First-principles data

Compound  Case  Method  Remark  ¹⁷O quadrupole coupling C_Q (eQV_zz/h) [MHz]  EFG asymmetry parameter η
a-InGaZnO4 (low density, 4.75 g/cc)  O atom (bonded to 1 In and 2 Ga; 3.91 Å from the defect) at an O vacancy holding one H (charge +1; as H on metal; the missing O was bonded to 2 In and 1 Ga; nearest metals Ga at 1.7 Å, In at 2.1 Å, Zn at 3.3 Å, In at 3.4 Å and In at 3.6 Å)  r2SCAN meta-GGA  such values missed their lab check; a learned potential made the glass; includes a lasting rearrangement of the glass  3.89  0.25